First-principles data

Calculations on trigonal ordered In₀.₂₅Al₀.₇₅N (space group P3m1, #156) (2 GPa) with PBE+D4 yield a harmonic mean of the directional hole effective masses of 0.716 m0. With GGA-PBEsol, we obtain for rhombohedral GaInO₆Zn₃ (space group R3m, #160) a harmonic mean of the directional hole effective masses of 0.459 m0. Calculations on monoclinic ordered Sn₀.₀₆₂₅Si₀.₄₃₇₅Ge₀.₅ (space group Cm, #8) with DFT-LDA yield a harmonic mean of the directional hole effective masses of 0.103 m0. Calculations on rhombohedral ordered Ge₁.₅Si₁.₅N₄ (space group R3, #146) with revPBE (remark: doubtful) yield a harmonic mean of the directional hole effective masses of 1.496 m0. Calculations on ScAlO3 (space group C2/m) (+1.5% biaxial strain in the (001) plane) with DFT-LDA yield a harmonic mean of the directional hole effective masses of 2.138 m0. Calculations on BaPbTi2O6 (space group Amm2) (+1.5% biaxial strain in the (001) plane, other dimensions held) with GGA-PBEsol (remark: doubtful) yield a harmonic mean of the directional hole effective masses of 1.401 m0. Calculations on rhombohedral ZnSiN₂ (zinc silicon nitride) (space group R3̄m, #166) with DFT-LDA yield a harmonic mean of the directional hole effective masses of 0.663 m0. Calculations on Ge5Si7 (space group P3m1) with GGA-PBE yield a harmonic mean of the directional hole effective masses of 0.132 m0. With r2SCAN+rVV10, we obtain for orthorhombic As₂In₃P (space group Imm2, #44) a harmonic mean of the directional hole effective masses of 0.076 m0, a G_Hill of 30.33 GPa, a Young's modulus (Voigt–Reuss–Hill average) of 78.50 GPa, a VRH Poisson's ratio of 0.294 and a Vickers hardness predicted by an empirical model of 4.580 GPa. Calculations on monoclinic Al₃AsP₂ (space group Cm, #8) with RPBE yield a harmonic mean of the directional hole effective masses of 0.315 m0. Calculations on rhombohedral ordered Hg₀.₄Mg₀.₆S₀.₈Se₀.₂ (space group R3m, #160) with WC yield a harmonic mean of the directional hole effective masses of 0.227 m0. Calculations on orthorhombic ordered RbCaCl₂.₅Br₀.₅ (space group Cmmm, #65) with r²SCAN (remark: doubtful) yield a harmonic mean of the directional hole effective masses of 1.632 m0.